Computed values

HSE06@PBE gives trigonal InGaAl4N6 (P3m1, trigonal) (biaxially strained by +1.5% in the (0001) plane) a calculated E_gap of 2.7 eV.